DFT results

Q: What does r2SCAN+rVV10 with HSE06 band edges give for Al on Mg's site in BaCaMgAsP (Cmc21) (in the growth that favours it most) (remark: further charges may be stable)?
A: The midgap formation energy is -0.17 eV.

Q: What does r2SCAN with HSE06 band edges give for O vacancy in NaHf2(AsO4)3 (R-3c) (site 36f at 0.01 0.19 0.19, in the growth that favours it most) (remark: further charges may be stable)?
A: The midgap formation energy is 0.98 eV.